In₃PdSc₄ (P4/mmm) by r2SCAN meta-GGA => minimum Sc–Pd interatomic distance 2.83 Å, minimum Sc–In interatomic distance 3.13 Å
CrVO4-type VPO4 (Cmcm) by r²SCAN+U => minimum P–O interatomic distance 1.52 Å, minimum V–O interatomic distance 1.93 Å
GaIn₂Au₄Ba₂ (I4/mmm) by r2SCAN meta-GGA => minimum Au–Ga interatomic distance 2.60 Å, minimum Au–In interatomic distance 2.92 Å, minimum Ba–Au interatomic distance 3.41 Å
CrBaSe₂ (P4/nmm) by r²SCAN+rVV10 => minimum Cr–Se interatomic distance 2.51 Å, minimum Ba–Se interatomic distance 3.20 Å
Ca2Bi (P4/nmm) by r²SCAN+rVV10 => minimum Ca–Bi interatomic distance 3.23 Å
BiLaSe (I4/mmm) by r²SCAN+rVV10 => minimum La–Se interatomic distance 3.03 Å, minimum Bi–Bi interatomic distance 3.07 Å
C₁₆H₁₄N₄O₂S (P-1) by r²SCAN+rVV10 => minimum C–H interatomic distance 1.08 Å, minimum N–N interatomic distance 1.29 Å, minimum C–N interatomic distance 1.37 Å, minimum C–C interatomic distance 1.38 Å, minimum O–S interatomic distance 1.44 Å
Sn₂Ti₄CO (P-3m1) by r2SCAN meta-GGA => minimum Ti–O interatomic distance 2.10 Å, minimum Ti–C interatomic distance 2.15 Å, minimum Ti–Sn interatomic distance 2.92 Å
Zn₄Ag₄Sc₃ (Immm) by r2SCAN meta-GGA => minimum Zn–Zn interatomic distance 2.49 Å, minimum Ag–Zn interatomic distance 2.58 Å, minimum Sc–Ag interatomic distance 2.98 Å, minimum Sc–Zn interatomic distance 3.01 Å
Li₂SH₂Se (Pm) by r2SCAN meta-GGA => minimum H–S interatomic distance 1.34 Å, minimum H–Se interatomic distance 1.47 Å, minimum Li–S interatomic distance 2.50 Å
Mg5TiO4(BO3)2 (Pmc21) by r2SCAN meta-GGA => minimum B–O interatomic distance 1.35 Å, minimum Mg–O interatomic distance 1.86 Å, minimum Ti–O interatomic distance 1.94 Å
GaHf (I4₁/amd) by r2SCAN meta-GGA => minimum Ga–Ga interatomic distance 2.50 Å, minimum Hf–Ga interatomic distance 2.77 Å
Zn₆PtNi₅ (Cmmm) by r2SCAN meta-GGA => minimum Ni–Zn interatomic distance 2.46 Å, minimum Pt–Zn interatomic distance 2.57 Å
Cd₂PbCs₃Cl₉ (P-3m1) by r²SCAN+rVV10 => minimum Cd–Cl interatomic distance 2.60 Å, minimum Pb–Cl interatomic distance 2.81 Å, minimum Cs–Cl interatomic distance 3.75 Å
C3H9Cl2N5 (P-1) by r²SCAN+rVV10 => minimum H–N interatomic distance 1.01 Å, minimum C–H interatomic distance 1.08 Å, minimum C–N interatomic distance 1.33 Å, minimum H–Cl interatomic distance 2.03 Å
V₂F₇ (P2₁) by r²SCAN+U => minimum V–F interatomic distance 1.71 Å
Hf₄SiC₂As (P-6m2) by r2SCAN meta-GGA => minimum Hf–C interatomic distance 2.30 Å, minimum Hf–As interatomic distance 2.71 Å, minimum Hf–Si interatomic distance 2.81 Å
Sn₃Pd₁₂Mn (P4/mmm) by r2SCAN meta-GGA => minimum Mn–Pd interatomic distance 2.76 Å, minimum Pd–Pd interatomic distance 2.76 Å, minimum Pd–Sn interatomic distance 2.80 Å
BaYBS4 (P21/m) by r2SCAN meta-GGA => minimum B–S interatomic distance 1.93 Å, minimum Y–S interatomic distance 2.72 Å, minimum Ba–S interatomic distance 3.11 Å
KTlIrF6 (P-31c) by r2SCAN meta-GGA => minimum Ir–F interatomic distance 1.95 Å, minimum K–F interatomic distance 2.69 Å, minimum Tl–F interatomic distance 2.75 Å
Np₃CeNa₄Te₈ (R-3m) by r²SCAN+rVV10 => minimum Np–Te interatomic distance 3.17 Å, minimum Ce–Te interatomic distance 3.18 Å, minimum Na–Te interatomic distance 3.22 Å
AuTi₅ (Cmmm) by r2SCAN meta-GGA => minimum Ti–Ti interatomic distance 2.76 Å, minimum Ti–Au interatomic distance 2.88 Å
SrSeF₆ (Fm-3m) by r2SCAN meta-GGA => minimum Se–F interatomic distance 1.94 Å, minimum Sr–F interatomic distance 2.41 Å
Cu₂Pt₂Ni₅ (C2/m) by r2SCAN meta-GGA => minimum Ni–Cu interatomic distance 2.48 Å, minimum Ni–Ni interatomic distance 2.50 Å, minimum Ni–Pt interatomic distance 2.54 Å